DFT results

[SevenNet-0 (machine-learned potential)] Zn₃GaO₄ (I4̄2m, no. 121): volume = 12.9 Å³ per atom
[HSE06] IrGe₂ (Pnnm, no. 58): bulk modulus B = 158 GPa
[HISS+SOC] Zn4STe3 (Pmm2): calculated energy gap = 2.04 eV
[OFR2] Ta₃AlC (Cmcm, no. 63), constrained to the Ta₃GaC lattice: N(E) within ~0.2 eV of E_F = 0.383 states/eV per atom
[PET-OMat-S (machine-learned potential)] Cd₂TiSe₂S₂ (Fmm2, no. 42): lowest zone-center optical phonon frequency (negative if imaginary) = 43.07 1/cm
[LDA] AuAg₃ (I4/mmm, no. 139), under biaxial strain of -2% in the (001) plane: calculated energy gap = 0.00 eV
[HSE06] MoMnFeAl (P4mm, no. 99): Debye temperature (elastic) = 638.8 K
[TM] AgNi₄Sn (F4̄3m, no. 216): volume = 12.9 Å³ per atom
[HSE06] Co₄SnSi₇ (P4̄3m, no. 215) (remark: doubtful: it includes the strain energy of another functional's geometry): formation energy = -0.19 eV atom⁻¹
[r2SCAN] MgCdBe₄Te₆ (P3m1, no. 156): volume = 26.3 Å³ per atom
[PBEsol] Ca2Zn3Se3TeS (Cm): lowest zone-center optical phonon frequency (negative if imaginary) = 46.00 1/cm
[HSE06] mercury telluride (P3₂21, no. 154), under biaxial strain of +1% in the (112̄0) plane: calculated direct gap E_g,dir = 1.588 eV, strain-induced change in total energy = 0.270 meV atom⁻¹, mean biaxial stress (tension positive) = 0.173 GPa; vs expt.: unstrained HgTe (zincblende, F-43m): band gap 0.0 eV (298 K, zero-gap, direct)